First-principles data

Calculations on H transfer from adsorbed CH3OH to the surface, leaving adsorbed CH2OH, on Ru(0001) already bearing 1.9 MeCp ligands per square nanometer (slab area 1.59 × 10⁻¹⁴ cm² per cell) with optB88-vdW//rev-vdW-DF2 (remark: the same calculation in rev-vdW-DF2 missed its lab check on clean surfaces' barriers; the clean surface's cell may differ in width) yield an energy of the transition state less that on the clean surface, both relative to the gas of 0.12 eV.